Computed values

r²SCAN predicts that ScZrRuRh (space group #216) has a λ$_{dip}$ (reflectance) of 420 nm and a minimum reflectance of the dip of 39 %.
r²SCAN predicts that Y$_6$Ru$_5$Cu (space group #65) has a λ$_{dip}$ (reflectance) of 420 nm and a minimum reflectance of the dip of 38 %.
r²SCAN gives Sc$_6$GeSe$_5$ (space group #12) a λ$_{dip}$ (reflectance) of 690 nm and a minimum reflectance of the dip of 18 %.
r²SCAN predicts that CaScAuSn (space group F-43m) has a λ$_{dip}$ (reflectance) of 630 nm and a minimum reflectance of the dip of 44 %.
r2SCAN+rVV10 predicts that Ba2GeAsP (space group P21/m) has a λ$_{dip}$ (reflectance) of 600 nm and a minimum reflectance of the dip of 29 %.
r²SCAN gives Lu$_3$NiRh$_2$ (space group #123) a λ$_{dip}$ (reflectance) of 450 nm and a minimum reflectance of the dip of 29 %.
r²SCAN gives SrAg$_2$In (space group #62) a λ$_{dip}$ (reflectance) of 620 nm and a minimum reflectance of the dip of 62 %.
r²SCAN gives Mg$_3$Bi (space group #194) a λ$_{dip}$ (reflectance) of 600 nm and a minimum reflectance of the dip of 63 %.
r²SCAN predicts that ThNi$_2$Al$_3$ (space group #191) has a λ$_{dip}$ (reflectance) of 700 nm and a minimum reflectance of the dip of 53 %.
r²SCAN gives La$_3$ZnGa$_2$ (space group #123) a λ$_{dip}$ (reflectance) of 630 nm and a minimum reflectance of the dip of 56 %.
r²SCAN gives Heusler Ni$_2$HfAl a λ$_{dip}$ (reflectance) of 650 nm and a minimum reflectance of the dip of 33 %.
r²SCAN gives CaSc$_4$Ni$_5$ (space group #123) a λ$_{dip}$ (reflectance) of 490 nm and a minimum reflectance of the dip of 35 %.
r²SCAN gives La$_3$Pt$_4$Zn$_2$ (space group #12) a λ$_{dip}$ (reflectance) of 500 nm and a minimum reflectance of the dip of 41 %.
r²SCAN gives La$_2$Rh$_3$AuGa$_4$ (space group #115) a λ$_{dip}$ (reflectance) of 650 nm and a minimum reflectance of the dip of 52 %.
r²SCAN predicts that Ti$_3$Fe$_5$ (space group #123) has a λ$_{dip}$ (reflectance) of 530 nm and a minimum reflectance of the dip of 47 %.
r2SCAN+rVV10 predicts that La$_5$Y$_3$As$_8$ (space group #166) has a λ$_{dip}$ (reflectance) of 520 nm and a minimum reflectance of the dip of 32 %.
r²SCAN predicts that La$_3$Mg$_5$ (space group #229) has a λ$_{dip}$ (reflectance) of 580 nm and a minimum reflectance of the dip of 55 %.
r²SCAN gives Y$_2$AlSn$_2$ (space group #71) a λ$_{dip}$ (reflectance) of 410 nm and a minimum reflectance of the dip of 47 %.
r²SCAN gives Ba3Pt4In4 (space group Immm) a λ$_{dip}$ (reflectance) of 500 nm and a minimum reflectance of the dip of 40 %.
r²SCAN predicts that SrZrPt (space group #129) has a λ$_{dip}$ (reflectance) of 480 nm and a minimum reflectance of the dip of 26 %.
r²SCAN gives ScZrFe$_4$ (space group #216) a λ$_{dip}$ (reflectance) of 410 nm and a minimum reflectance of the dip of 48 %.
r²SCAN gives ZrRuAl3 (space group Pm-3m) a λ$_{dip}$ (reflectance) of 520 nm and a minimum reflectance of the dip of 45 %.
r²SCAN gives Ba$_2$RhIn (space group #38) a λ$_{dip}$ (reflectance) of 540 nm and a minimum reflectance of the dip of 49 %.
r²SCAN predicts that Sc$_2$Pd$_4$InSn (space group #166) has a λ$_{dip}$ (reflectance) of 500 nm and a minimum reflectance of the dip of 31 %.
r²SCAN predicts that Sc$_2$Ni$_4$Zn$_5$ (space group #69) has a λ$_{dip}$ (reflectance) of 620 nm and a minimum reflectance of the dip of 51 %.
r²SCAN gives Y$_3$PtCu$_3$ (space group #44) a λ$_{dip}$ (reflectance) of 490 nm and a minimum reflectance of the dip of 42 %.
r²SCAN gives LuRhGe (space group #62) a λ$_{dip}$ (reflectance) of 620 nm and a minimum reflectance of the dip of 42 %.
r²SCAN gives ScWC$_2$ (space group #194) a λ$_{dip}$ (reflectance) of 530 nm and a minimum reflectance of the dip of 33 %.
r²SCAN predicts that Sc$_2$Rh$_4$ZnIn (space group #166) has a λ$_{dip}$ (reflectance) of 560 nm and a minimum reflectance of the dip of 40 %.
r²SCAN gives VFe$_4$ (space group #87) a λ$_{dip}$ (reflectance) of 450 nm and a minimum reflectance of the dip of 51 %.
r²SCAN predicts that TiCu$_4$Zn (space group #216) has a λ$_{dip}$ (reflectance) of 570 nm and a minimum reflectance of the dip of 58 %.
r²SCAN gives TiPdGe (space group #189) a λ$_{dip}$ (reflectance) of 610 nm and a minimum reflectance of the dip of 48 %.